{"formula": "(112̄0) AuAg surface", "sg": "R3̄m", "case": "4.4 Å film", "xc": "WC", "N(E) within ~0.2 eV of EF [states/eV per atom]": 0.276}
{"formula": "WMoO4", "sg": "Cm", "xc": "LDA", "remark": "doubtful", "electron band mass [m_0]": 0.64}
{"formula": "rock-salt HfC", "sg": "Fm-3m", "case": "(001) surface, 14.0 Å film", "xc": "RPBE", "N(E) within ~0.2 eV of EF [states/eV per atom]": 0.145}
{"formula": "Sc₃InGa₂N₆", "sg": "Cm", "case": "O dopant on a N site (next to 1 Ga and 5 Sc), 1 in 12", "xc": "r2SCAN+rVV10", "energy of substitution [eV]": -2.2}